First-principles data

formula & space group & lab value & method & result \\
\hline
Cs$_2$Mg$_2$S$_3$ & C2/m & - & r2SCAN+rVV10 shifted to the HSE06 gap & refractive index at 589 nm nearly normal to the bc plane 1.99; refractive index at 589 nm for light polarized along b 1.99; index of refraction at 589 nm for light polarized 7° from the c-axis 2.01 \\
zinc selenite & P2$_1$/c & - & r2SCAN shifted to the HSE06 gap & index of refraction at 589 nm for light polarized 23° from the c-axis 1.79; refractive index at 589 nm for light polarized along b 1.87; RI at 589 nm (vibration direction 40° from a) 1.92 \\
wadsleyite (magnesium orthosilicate) & - & refractive index 1.702 (β, polycrystal, at 589 nm, mean index, very fine-grained pseudo-isotropic sample) & r2SCAN shifted to the HSE06 gap & refractive index at 589 nm for light polarized along a 1.67; refractive index at 589 nm for light polarized along b 1.68; refractive index n in the crystallographic c direction at λ = 589 nm 1.67 \\
C10H13Cl3S2Se & P-1 & - & r2SCAN+rVV10 shifted to the HSE06 gap & index of refraction at 31° to the b-axis for a wavelength of 589 nm 1.80; index of refraction at 589 nm for light polarized 25° from the c-axis 1.94; RI at 589 nm (vibration direction 41° from a) 2.06 \\
tribarium tungstate & P2$_1$/c & - & r2SCAN shifted to the HSE06 gap & index of refraction at 589 nm for light polarized 46° from the c-axis 2.07; refractive index at 589 nm for light polarized along b 2.09; RI at 589 nm (vibration direction 11° from a) 2.09 \\
BrCl$_5$Rb$_2$Si & I4mm & - & r2SCAN+rVV10 shifted to the HSE06 gap & real part of the refractive index at 589 nm with the electric field perpendicular to c 1.76; refractive index n in the crystallographic c direction at λ = 589 nm 1.79 \\
NbO$_{12}$P$_3$Ta & R3c & - & r2SCAN shifted to the HSE06 gap & real part of the refractive index at 589 nm with the electric field perpendicular to c 1.74; refractive index n in the crystallographic c direction at λ = 589 nm 2.22 \\
Cd$_2$Cl$_4$Cs$_3$F$_3$ & Imm2 & - & r2SCAN+rVV10 shifted to the HSE06 gap & refractive index at 589 nm for light polarized along a 1.66; refractive index at 589 nm for light polarized along b 1.70; refractive index n in the crystallographic c direction at λ = 589 nm 1.72 \\